r²SCAN+rVV10 gives rhombohedral Bi3CsPbTi3 (space group #166) an E_f of -0.36 eV per atom.
r²SCAN+rVV10 predicts that triclinic C11O20S2 (space group #2) has an E_f of -1.22 eV per atom.
r2SCAN predicts that Ca2Y3Ge3 (space group P63/mcm) has an E_f of -0.85 eV per atom.
r²SCAN+rVV10 predicts that orthorhombic Se2Sn (space group #29) has an E_f of -0.37 eV per atom. Experiment gives Se2Sn (P-3m1) a formation enthalpy of -124.7 kJ/mol (298 K).
r2SCAN predicts that rhombohedral Ag3HgO12Ru4 (space group #146) has an E_f of -0.79 eV per atom.
r2SCAN gives orthorhombic HoIrSi (space group #62) an E_f of -1.18 eV per atom.
r2SCAN gives K3Sr5Ge4Ta4O24 (space group R-3m) an E_f of -2.72 eV per atom.
r2SCAN predicts that α-Mg2O7P2 has an E_f of -2.77 eV per atom.
r2SCAN gives rhombohedral OSc3 (space group #166) an E_f of -1.52 eV per atom.
HSE06 predicts that orthorhombic InLi5O4 (space group #61) has an E_f of -1.82 eV per atom.
r²SCAN+U gives shcherbinaite (O5V2) an E_f of -2.29 eV per atom. When O5V2 (Pmmn) is measured, the formation enthalpy is -1551 kJ/mol (orthorhombic, 298 K).
r2SCAN predicts that trigonal La2NaTh3 (space group #164) has an E_f of 0.03 eV per atom.
r²SCAN0 predicts that tetragonal AsNbO5 (space group #85) has an E_f of -2.15 eV per atom.
r2SCAN predicts that Hf2CuB3 (space group P-3m1) has an E_f of -0.75 eV per atom.
r2SCAN predicts that orthorhombic Cs2NiSb2 (space group #63) has an E_f of -0.47 eV per atom.
r²SCAN+rVV10 gives trigonal O8Se2Sn (space group #147) an E_f of -0.93 eV per atom.
r²SCAN+rVV10 gives CsY3N3 (space group I4/mmm) (no spin) an E_f of -1.50 eV per atom.
r2SCAN predicts that Al2TeS4 (space group I4/m) has an E_f of -0.87 eV per atom.
r2SCAN gives trigonal Cu6H2NiOs7Ru2Zn2 (space group #156) an E_f of 0.04 eV per atom.
HSE06 predicts that Pb3HfO8 (space group Cmmm) has an E_f of -1.44 eV per atom.
r2SCAN gives orthorhombic Ca3Ge5Lu2 (space group #62) an E_f of -0.77 eV per atom.
r2SCAN gives cubic FN7Y8 (space group #225) an E_f of -2.07 eV per atom.
r2SCAN gives monoclinic C4LuTh3 (space group #8) an E_f of -0.35 eV per atom.
r²SCAN+rVV10 predicts that rhombohedral H3N4O12Rb (space group #146) has an E_f of -0.64 eV per atom.
r2SCAN predicts that tetragonal GePt2 (space group #139) has an E_f of -0.35 eV per atom.
r²SCAN+rVV10 gives orthorhombic BiNaS2 (space group #43) an E_f of -0.88 eV per atom.
r²SCAN+rVV10 predicts that hexagonal AgNaO4Sc2 (space group #194) has an E_f of -2.86 eV per atom.
r²SCAN0 predicts that orthorhombic Ca23KO32TaZr3 (space group #38) has an E_f of -3.28 eV per atom.
r²SCAN+rVV10 predicts that orthorhombic CaCs2O4Zr (space group #57) (spin-restricted) has an E_f of -2.79 eV per atom.
r²SCAN+rVV10 predicts that Zr5Bi3S (space group P63/mcm) has an E_f of -0.81 eV per atom.
r2SCAN predicts that hexagonal LiO8Pa3 (space group #174) has an E_f of -3.65 eV per atom.
r²SCAN+rVV10 predicts that ZnBe3O4 (space group I-42m) has an E_f of -2.60 eV per atom.